Calculated properties

NbP [No. 216]
functional: PW91
remark: doubtful: it includes the strain energy of another functional's geometry
energy per atom referenced to the I41md structure: 909.1 meV per atom